formula & space group & theory & remark & highest Γ-point phonon frequency [cm⁻¹] \\
\hline
Fe$_{2}$Co$_{2}$Ga & R$\bar{3}$m & r2SCAN meta-GGA & without LO-TO splitting & 275 \\